First-principles data

According to PET-OMat-S (machine-learned potential), Zn₄PdSr (P6̄m2) has a mean atomic volume of 19 Å³ per atom. According to HSE06+D3(BJ), Lu₂YF₃Br₆ (C2/m) (uniaxially strained by +1% along [001]) has a calculated E_gap of 4.8 eV. At the GGA-PBEsol level, YInGa2N4 (I-4) (-1.2% biaxial strain in the (001) plane) shows a ΔE vs. the undeformed cell of 1.544 meV per atom and a direction-averaged in-plane stress σ_ip (positive for tension) of -1.529 GPa. According to r²SCAN, AlGaInP₃ (P3m1) has a mean atomic volume of 22 Å³ per atom. At the mBEEF level, BaCa3SbTe2Cl (Immm) shows a mean atomic volume of 35 Å³ per atom. At the GGA-PBEsol level, HgCd₃Mg₂Se₆ (P3m1) shows an enthalpy of formation of -0.7 eV per atom. According to r²SCAN, BeAg2SnSe4 (I-4) (remark: doubtful) has a phonon thermal conductivity κ_ph in the plane normal to c at room temperature of 1.021 W/(m K). According to PET-OMAD-S (machine-learned potential), rock-salt PbSe (Fm-3m) (-1.2% biaxial strain in the (110) plane) has a ΔE vs. the undeformed cell of 2.139 meV per atom and a direction-averaged in-plane stress σ_ip (positive for tension) of -1.025 GPa. According to vdW-DF-C09, SnSc₂MgO₆ (R3) (remark: doubtful: it includes the strain energy of another functional's geometry) has an enthalpy of formation of -3.2 eV per atom. At the PBEsol0 level, LiZnP (F-43m) shows a calculated E_gap of 2.5 eV. Experiment gives LiZnP (F-43m) a band gap of 2.04 eV (half-Heusler). According to r²SCAN+SOC, La₂CF₂ (P3̄m1) has a m_e* of 0.70 m_0. At the rVV10 level, HgSnSeTe (P6₃mc) (remark: without LO-TO splitting) shows a highest Γ-point phonon frequency of 171 cm-1.